The (010) surface of Zr2Ru3PdSi3 (Amm2) (21.7 Å film) was studied in HSE06, where its calculated VBM–CBM gap equals 0.00 eV.
an intermetallic Ag7Cu2(0001) slab (R-3, rhombohedral) (13.6 Å film) was studied in HSE06, where its calculated VBM–CBM gap equals 0.00 eV.